First-principles data

DFT (PBE) run on (11-20)-oriented rhombohedral ordered Hf₀.₅Ti₀.₅H₂ surface in #166, t_film = 9.9 Å finished: computed band gap = 0.0 eV